Li3Al (space group Pm-3m) | r2SCAN, for the best-conducting or the mean polarisation | Epl of the lowest plasmon mode (best-conducting or average polarization): 10.92 eV
HfNb2S9 (space group P2_1/m, #11), wavelength: 633, thickness: 10 | r2SCAN, for the best-conducting or the mean polarisation (remark: above a zero of ε1 at 2.08 eV that is too damped to count) | Epl of the lowest plasmon mode (best-conducting or average polarization): 20.54 eV